DFT results

HSE predicts that CaMgS2 (Cmcm) (remark: doubtful: it includes the strain energy of another functional's geometry) has an energy relative to the R-3m phase of 63.95 meV/atom.
LDA (VWN) predicts that AuAlS2 (#84) (remark: doubtful: it includes the strain energy of another functional's geometry) has an energy relative to the R-3m phase of 135.7 meV/atom.